DFT results

We ran transition-state theory on ωB97M-V//r2SCAN+rVV10 on (cyclopentadienyl)tris(dimethylamido)hafnium adsorbed on amorphous SiO2 with 4.1 F per nm² (1.45 nm² cell) (remark: not checked against measurements; one patch of a glass that a learned potential made; the slab has a lower form) and found that its log10 of the rate constant for non-dissociative desorption in s⁻¹ at 150 °C is 11.8.